Q: What does r²SCAN give for neutral Ni_Co in CoPdNi₂ (I4̄m2, no. 119) (32-atom cell)?
A: The DOS within ~0.4 eV of E_F is 1.053 states/eV per atom, the electron spin polarization in an energy window around E_F is -73.12 %, the net spin magnetic moment per cell is 29.51 μ_B and the maximum site-projected spin moment is 2.114 μ_B.

Task: estimate the r²SCAN+SOC result for neutral Pdᵢ in SrPd₃Au₂ (P6/mmm, no. 191) (36-atom cell).
Answer: DOS within ~0.4 eV of E_F 0.558 states/eV per atom

Q: What does r²SCAN give for Mg₃ZnLa₄Sn₄ (C2/m, no. 12)?
A: The DOS within ~0.4 eV of E_F is 0.449 states/eV per atom, the G_H is 34.18 GPa, the VRH Young's modulus is 84.56 GPa, the mixing energy relative to MgLaSn and ZnLaSn in the I4/mmm structure is 3.639 meV atom⁻¹, the ν_VRH is 0.237 and the polycrystalline longitudinal sound velocity is 4.170 km/s.

Q: What does r²SCAN give for VCr₇ (Cmmm, no. 65)?
A: The DOS within ~0.4 eV of E_F is 0.564 states/eV per atom.